Calculated properties

crystal  symmetry  method  remark  formation energy per atom [eV atom⁻¹]
MgSnGe2O4  Cm  SevenNet-l3i5 (machine-learned potential)  doubtful: it includes the strain energy of another functional's geometry  -1.3
Mg3SnO4  Cm  GGA-PBEsol  -  -2.3